{"formula": "Mg2ZrRh4Ge", "sg": "P4/mmm", "case": "Hf substituting for Zr, 1 in 4", "xc": "PET-OMat-S (machine-learned potential)", "substitutional energy [eV]": -0.27}
{"formula": "MoSi2-type Au2Al", "sg": "I4/mmm", "case": "aluminum-site lithium (Li_Al), site fraction 1/9", "xc": "rev-vdW-DF2", "remark": "doubtful: it includes the strain energy of another functional's geometry", "substitutional energy [eV]": -0.54}
{"formula": "A15 Ta3Sn", "case": "tantalum-site yttrium (Y_Ta), site fraction 1/24", "xc": "DFT (PBEsol)", "substitutional energy [eV]": 0.99}
{"formula": "Y2CrAgC", "sg": "P4/mmm", "case": "yttrium-site zirconium (Zr_Y), site fraction 1/12", "xc": "r2SCAN+rVV10", "substitutional energy [eV]": 0.34}
{"formula": "Ba2Mg4In3Ga", "sg": "C222", "case": "Ag substituting for In (5-fold site), 1 in 9", "xc": "SOGGA", "remark": "doubtful: it includes the strain energy of another functional's geometry", "substitutional energy [eV]": 0.35}
{"formula": "TiMoC", "sg": "R3m", "case": "N substituting for C (site 2 of 2), 1 in 8", "xc": "DFT (PBEsol)", "substitutional energy [eV]": -1.43}
{"formula": "Ti2Bi", "sg": "I4/mmm", "case": "bismuth-site lead (Pb_Bi), site fraction 1/10", "xc": "HSE06 hybrid DFT", "remark": "doubtful: it includes the strain energy of another functional's geometry", "substitutional energy [eV]": 0.47}
{"formula": "Pd6AgSb", "sg": "P4/mmm", "case": "silver-site lithium (Li_Ag), site fraction 1/4", "xc": "DFT (PBEsol)", "substitutional energy [eV]": -0.82}